Calculated properties

DFT-HSE06 gives the (Mg_{Hf}–V_{O}) defect complex in ZrHfO4 [Pc] (polar orthorhombic phase, Hf and Zr in alternate (001) planes, charge -1, spin 1/2, on the O site with 2 Hf and 1 Zr at a mean 2.11 Å, about C1 symmetry, nucleus: O with 2 Hf at 2.09 to 2.33 Å and 2 Zr at 2.16 to 2.23 Å, 2.23 Å from the atom with the most spin) a principal ¹⁷O hyperfine value (smallest in size) of -9.30 MHz, a principal ¹⁷O hyperfine value (middle in size) of -9.50 MHz, a principal ¹⁷O hyperfine value (largest in size) of -22.3 MHz and a core-polarization part of the isotropic ¹⁷O hyperfine coupling of 2.60 MHz. DFT-r2SCAN gives an In atom (bonded to 6 O at 2.10 to 2.44 Å) in In2O3 in the amorphous state (sample 5, generated by quenching, no defect introduced) (remark: such values missed their lab check, which had only other elements; a learned potential made the glass) a quadrupole coupling C_Q of ¹¹⁵In of 153 MHz and a field-gradient asymmetry η of 0.79. LDA on r²SCAN+rVV10 geometries predicts that a free-standing (101) film of 6 cation layers cut from tetragonal (P42/nmc) ZrO2 (indexed on a 3.6 × 3.6 × 5.2 Å cell, with 2 H2O taken up on each face, doped with 2 Al for Zr and 1 O vacancy per 45 Å² cell, dopants in the second cation layer) (remark: not checked against measurements; includes a lasting rearrangement of the host) has a solution energy (taking up corundum and giving off monoclinic ZrO2) of 0.707 eV per Al. rev-vdW-DF2 predicts that a bilayer of GaSe-type GaInS2 (S-In-Ga-S from the bottom) on SnSe2 in AbC AccA stacking (registry given bottom first, anions in caps, strained to a shared lattice constant a) (remark: not checked against measurements) has an electrostatic potential step (vacuum above minus below) of 270.2 mV, an interlayer shear mode of rigid layers of 14.2 cm-1 and an interlayer breathing mode of rigid layers of 27.6 cm-1. LDA on r²SCAN+rVV10 geometries gives a short-circuited Ag(111)/ZrO2(111)/Ag(111) capacitor with the film in the ferroelectric Pca2_1 phase (6-cation-layer monodomain film, abrupt interfaces, face-centered cubic silver strained to match, cubic fluorite as the polarization reference) (remark: the same calculation in HSE06 missed its lab check; the electrode is strained by up to 6.2%) an electron barrier (interface that the polarization points away from) of 1.43 eV, an electron barrier (interface that the polarization points toward) of 0.95 eV, a hole barrier (interface that the polarization points away from) of 2.38 eV and a hole barrier (interface that the polarization points toward) of 2.85 eV. DFT-HSE06 gives S_{O} in rocksalt MgO (charge +1, spin 1/2, about D2h symmetry, nucleus: O with 6 Mg at 2.08 to 2.11 Å, 5.93 Å from the atom with the most spin, mean of 2 alike) a principal ¹⁷O hyperfine value (smallest in size) of 0.94 MHz, a principal ¹⁷O hyperfine value (middle in size) of 1.02 MHz, a principal ¹⁷O hyperfine value (largest in size) of -4.21 MHz and a core-polarization part of the isotropic ¹⁷O hyperfine coupling of 1.43 MHz. ωB97M-V//ωB97X-D3(BJ) gives the gas-phase ion-pair formation e⁻ + Mg(EtCp)(NH2) → Mg(EtCp)⁺ + NH2⁻ + e⁻ (remark: not checked against measurements) a thermochemical threshold energy at 0 K of 9.29 eV. DFT (LDA) gives rutile TiO2 with 1 In_Ti and 1 H_i per 16-f.u. cell (lowest-energy ordering found, stress-free lattice, symmetry P1, ideal rutile axes chosen so that a ≤ b, single domain, mechanically clamped response at 0 K) (remark: the same calculation in r2SCAN+rVV10 missed its lab check; the rutile cell can't hold a distortion that may lower it; the cell is polar, so this may be a frozen ferroelectric's response; undoped rutile TiO2 comes out much too soft) a mean static permittivity of 171, a static permittivity along a of 120, a static permittivity along b of 142 and a static permittivity along c of 251. DFT-r2SCAN gives F at a vacancy trap on the Si sublattice of cubic NiSi2 [Fm-3m] (F with 1 Si and 1 Ni neighbors) a vibrational energy ħω of F in the fixed host (lowest of three modes) of 21 meV, a vibrational energy ħω of F in the fixed host (middle of three modes) of 41 meV and a vibrational energy ħω of F in the fixed host (highest of three modes) of 63 meV. B2GP-PLYP-D3(BJ)//ωB97X-D3(BJ) gives the gas-phase dissociative electron attachment e⁻ + SbCl2(OSiMe3) → SbCl2 + OSiMe3⁻ (remark: not checked against measurements) a thermochemical threshold energy at 0 K of 1.01 eV. r²SCAN+rVV10 gives a single In adatom on bare β-Si3N4(0001) (remark: the adatom is metastable, as it's lower once it enters or rearranges the surface; the surface is metastable, as it has a lower form) a distance to the nearest N atom (at its lowest site) of 2.51 Å, a height above the clean surface's outermost atom (at its lowest site) of 1.33 Å, a Bader charge (at its lowest site) of 0.64 e and a magnitude of its Hirshfeld spin moment (at its lowest site) of 0.44 μB. r²SCAN+rVV10 gives a B atom (bonded to 3 F, and to O of the surface) of intact adsorbed BF3 on bare monoclinic-phase ZrO2 (-111) substrate (θ = 0.75 nm⁻²) a shortest bond length B-F of 1.34 Å, a longest bond length B-F of 1.50 Å, a bond length B-O (to the surface) of 1.41 Å and a height above the adsorbate-free surface's top heavy atom of 1.1 Å. PBEsol + Landauer transport predicts that Mn at the (11-24)[1-100] symmetric tilt boundary in hexagonal close-packed Ru (replacing Ru, 1.55 solute atoms per nm²) (remark: the same calculation in r2SCAN missed its lab check on pure metals' clean boundaries; what a magnetic solute adds depends strongly on the functional; may not be converged) has a specific resistance added to the clean boundary's of -0.034 fΩ m², a specific resistance of 0.707 fΩ m², a mean electron reflection probability of 55.4 % and a Landauer conductance per area of 0.7829 ×10¹⁵ S/m². transition-state theory on RPBE with PBEsol's prefactor predicts that a single Si adatom on the W(211) surface (remark: the same calculation in r2SCAN+rVV10 missed its lab check on barriers) has a rate per path of hopping in the second easiest direction (25 °C) of 1.5e-15 s⁻¹, a rate per path of hopping in the second easiest direction (100 °C) of 5e-10 s⁻¹, a rate per path of hopping in the second easiest direction (250 °C) of 0.0010 s⁻¹ and a rate per path of hopping in the second easiest direction (400 °C) of 3.2 s⁻¹. LAK ΔSCF on r²SCAN geometries gives an In atom (with a share of the trapped electrons; neighbours O at 2.14, 2.15, 2.18 and 2.39 Å; nearest metal In at 2.98 Å; 2.41 Å from the defect) at interstitial H (charge -1; as a hydroxyl; nearest metals In at 2.4 Å, In at 2.5 Å, Zn at 2.6 Å, In at 2.7 Å and In at 2.8 Å) in amorphous In-Zn-O with In:Zn = 2:1 (remark: not checked against measurements; a learned potential made the glass; it may ionize in a larger cell; metals trap two of the electrons, and in HSE06 such forms are almost never as stable as charge +1; includes a lasting rearrangement of the glass; without the cell's charged background, about 0.2 eV higher per unit of positive charge) a core-level In 3d binding-energy shift (relative to its element's mean in the defect-free film) of -0.28 eV. ωB97M-V/SMD//B3LYP-D4 with 12 explicit outer waters gives Zr(C4H3O6)(OH)2(H2O)2⁻ (aq) (pentagonal bipyramidal, singlet, ligand bound by 1 alcohol O, 1 alcohol OH and 1 carboxyl O, protonated at coordinated alcohol O; ligand, in any protonation state: L-tartrate) a total intrinsic atomic orbital charge on the outer waters of -0.21 e. DFT-r2SCAN predicts that Al substituting for Si at the coincidence interface of tetragonal WSi2(110) with Ta-terminated WC-type TaN(0001) (substituting on the most compressed Si site, one solute atom per 0.71 nm², matched at 4:9 surface cells, rotated by 0.2°, TaN strained by 3.1% and 2.3%) (remark: not checked against measurements; an idealized interface, with no sites tried inside the TaN) has a segregation energy from a substitutional site in bulk WSi2 (negative if bound) of 0.12 eV. HSE06 on r²SCAN geometries gives an O atom (bonded to 3 Ga at 1.82 to 1.96 Å) in amorphous In-Ga-O with In:Ga = 1:5 (sample 3, generated by quenching, no defect introduced) (remark: such values missed their lab check; a learned potential made the glass) a quadrupole coupling C_Q of ¹⁷O of 5.20 MHz. HSE06 at r²SCAN's lattice predicts that the (Ti_{Hf}–H_{i}) defect complex in zircon-type HfSiO4 (charge 0, C1 symmetry, local vibrational mode: the 2nd highest of 3, in a phonon gap) (remark: its lab check passed, but had no case like this) has a harmonic wavenumber of 797 cm-1. DFT-r2SCAN gives an O atom (of a hydroxyl; neighbours Ga at 1.89 Å (which has 5 O); H at 0.963 Å; 0.96 Å from the defect) at interstitial H (charge -1; as a hydroxyl; nearest metals Ga at 2.4 Å, Zn at 2.7 Å, Ga at 2.8 Å, Ga at 3.0 Å and Ga at 3.0 Å) in amorphous Ga-Zn-O with Ga:Zn = 2:1 (remark: not checked against measurements; a learned potential made the glass; metals trap two of the electrons; without the cell's charged background, about 0.2 eV higher per unit of positive charge; with the core hole its sign may differ) an initial-state O 1s binding-energy shift (relative to its element's mean in the defect-free film) of -0.30 eV and an initial-state O 1s binding-energy shift (relative to the same atom without the defect) of 0.14 eV. transition-state theory on RPBE with r²SCAN+rVV10's prefactor gives a single O adatom on the Cu(110) surface (remark: the same calculation in r2SCAN+rVV10 missed its lab check on barriers) a rate per path of hopping in the second easiest direction (25 °C) of 2.1e+07 s⁻¹, a rate per path of hopping in the second easiest direction (100 °C) of 2e+08 s⁻¹, a rate per path of hopping in the second easiest direction (250 °C) of 2.5e+09 s⁻¹ and a rate per path of hopping in the second easiest direction (400 °C) of 1e+10 s⁻¹. DFT-r2SCAN gives an O atom (bonded to 4 In; 3.35 Å from the defect) at an O vacancy (charge 0; the missing O was bonded to 4 In; nearest metals In at 1.8 Å, In at 2.0 Å, In at 2.4 Å, In at 2.7 Å and In at 3.6 Å) in amorphous InGaZnO_x (In/Ga/Zn molar ratio 4/1/1) (remark: such values missed their lab check; a learned potential made the glass; it may ionize in a larger cell) a quadrupole coupling C_Q of ¹⁷O of -2.70 MHz and a field-gradient asymmetry η of 0.74. r²SCAN+rVV10 gives polar orthorhombic (Pca21) HfO2 with La on 6.25% of the cation sites and compensating vacancies on 1.56% of the O sites ((001) film at -3% biaxial strain, one quasi-random Hf30La2O63 cell, uniform polarization reversal with the polar and spacer layers swapping roles) a mean travel of the anions relative to the cations of 0.593 Å and an effective charge of an anion over its travel of -2.05 e. LAK with a full core hole on r²SCAN geometries gives an O atom (neighbours Ga at 1.85 Å (which has 4 O), Zn at 1.88 Å (4 O), In at 2.09 Å (5 O)) in amorphous InGaZnO_x (In/Ga/Zn molar ratio 1/2/1) (defect-free quenched model 8 in its rearranged, lower-energy state, convolved with a 1 eV broadening function, energy axis calibrated on the observed ZnO peak) (remark: such values missed their lab check; a learned potential made the glass) an onset of the O K-edge absorption (where the cross-section reaches 0.25 Mb) of 532.05 eV, a centroid of the O K-edge absorption (over 528 to 548 eV) of 538.40 eV, a peak energy of the O K-edge absorption (1st of 3 peaks) of 534.2 eV, a peak energy of the O K-edge absorption (2nd of 3 peaks) of 536.3 eV and a peak energy of the O K-edge absorption (3rd of 3 peaks) of 545.3 eV. DFT-r2SCAN predicts that an O atom (bonded to 2 In and 1 Ga; 2.82 Å from the defect) at an O vacancy holding one H (charge -1; as H on metal; the missing O was bonded to 3 In; nearest metals In at 1.7 Å, In at 1.7 Å, In at 2.2 Å, Zn at 3.1 Å and Zn at 3.3 Å) in low-density a-InGaZnO4 model with ρ = 4.75 g·cm⁻³ (remark: such values missed their lab check; a learned potential made the glass; it may ionize in a larger cell; metals trap two of the electrons, and in HSE06 such forms are almost never as stable as charge +1) has a quadrupole coupling C_Q of ¹⁷O of 2.72 MHz and a field-gradient asymmetry η of 0.62. DFT-r2SCAN predicts that an In atom (bonded to 6 O; to 5 O without the defect; 3.39 Å from the defect) at an O vacancy holding two H (charge 0; as two H on metals; the missing O was bonded to 4 In; nearest metals In at 2.2 Å, In at 2.2 Å, In at 2.2 Å, In at 2.4 Å and In at 3.7 Å) in amorphous In-Ga-O with In:Ga = 3:1 (remark: not checked against measurements; a learned potential made the glass; with the core hole its sign may differ) has an initial-state In 1s binding-energy shift (relative to its element's mean in the defect-free film) of 0.24 eV and an initial-state In 1s binding-energy shift (relative to the same atom without the defect) of 0.01 eV. r²SCAN molecular dynamics predicts that one impact of a neutral 15 eV Ar atom on free sheet of graphene (incident along the normal, on a line that passes 1.10 Å from C at the top and 1.11 Å from C at the top, slab at 0 K, depths below the host's highest atom, negative above it) (remark: one trajectory, not a mean) has a distance from the projectile to its nearest atom (at 1.3 fs) of 3.42 Å, a distance from the projectile to its nearest atom (at 9 fs) of 2.82 Å, a distance from the projectile to its nearest atom (at 16.9 fs) of 2.27 Å, a distance from the projectile to its nearest atom (at 27.2 fs) of 2.00 Å, a distance from the projectile to its nearest atom (at 29.7 fs) of 2.03 Å and a distance from the projectile to its nearest atom (at 63.5 fs) of 3.29 Å. r²SCAN+rVV10 gives Pb-for-N substitution in a suspended h-BN monolayer a most stable charge with Fermi level in mid gap of 0.00 e. r²SCAN with HSE06 band edges gives Si_{i} in rhombohedral perovskite AlLaO3 (remark: r2SCAN misplaces the host's 4f levels; a lower state may be missing; the host's gap may be too narrow) a transition level above valence band (+2/+1) of 4.13 eV, a transition level below conduction band (+2/+1) of 1.19 eV, a transition level above valence band (+1/0) of 4.49 eV and a transition level below conduction band (+1/0) of 0.83 eV. RPBE on r²SCAN geometries predicts that the recoil ejection of Cl from the surface of amorphous HfO2 surface with 6.7 nm⁻² OH, modified by OH→Cl replacement at 5.0 nm⁻² (PKA: Cl with 3 Cl–Hf bonds to the surface, depth from topmost atom: 2.01 Å, direction: outward normal, cell: 1.19 nm², temperature: 0 K) (remark: not checked against measurements; a learned potential made the glass) has a frozen-atom removal energy (to take neutral Cl far away with every atom frozen) of 4.98 eV. DFT-HSE06 gives Sb_{Y} in cubic Y2O3 (Y site surrounded by 6 O atoms averaging 2.28 Å away, m_tot(q = +2) = 0 μB, m_tot(q = +1) = 1 μB) (remark: one charge is never the lowest (negative U); such energies were too low in their lab check) a vertical emission energy if radiative (electron capture at charge +2) of 0.73 eV and a vertical photoionization energy (electron release from charge +1) of 3.68 eV. PBEsol on r²SCAN geometries predicts that substitutional Zr on the Ru site in amorphous Ru50Zr50 (mean of the per-site values) (remark: not checked against measurements; a learned potential made the glass) has a substitution energy (against bulk Zr and bulk Ru) of 0.73 eV.